DFT results

ordered Si0.5Ge0.5 [Pmm2], +1.5% isotropic strain within the (001) plane by Tersoff (force field) -> strain energy 4.381 meV per atom, direction-averaged in-plane stress σ_ip (positive for tension) 2.166 GPa
ordered Sc0.5Al0.5N [P4/mmm], +1.6% equibiaxial strain in (100), other strain components zero by PBEsol -> strain energy 8.824 meV per atom, direction-averaged in-plane stress σ_ip (positive for tension) 8.617 GPa
Ga5P2AsSb2 [Cm], -4.5% uniaxial strain along [001] by PBEsol -> strain energy 19.50 meV per atom, σ (uniaxial, tension positive) -5.697 GPa
ordered Ga0.125Al0.875As [P-4m2], +3% equibiaxial strain in (001), other strain components zero by r2SCAN -> strain energy 20.69 meV per atom, direction-averaged in-plane stress σ_ip (positive for tension) 4.537 GPa
ordered W0.5Mo0.5N [P-3m1], +0.5% isotropic strain within the (0001) plane by MACE-MPA-0 (machine-learned potential) -> strain energy 1.433 meV per atom, direction-averaged in-plane stress σ_ip (positive for tension) 4.542 GPa
ordered Sc0.5In0.5N [R-3m], +1.5% uniaxial deformation along [0001], cell otherwise fixed by PET-MAD-S 1.6 (machine-learned potential) -> strain energy 3.069 meV per atom, σ (uniaxial, tension positive) 5.481 GPa
zeta-Fe2N-type W2C, +2.4% uniaxial deformation along [001], cell otherwise fixed by PET-MAD-S 1.6 (machine-learned potential) -> strain energy 9.188 meV per atom, σ (uniaxial, tension positive) 9.801 GPa
cubic perovskite LaAlO3, -2.25% isotropic strain within the (001) plane by PET-MAD-S 1.6 (machine-learned potential) -> strain energy 13.98 meV per atom, direction-averaged in-plane stress σ_ip (positive for tension) -9.703 GPa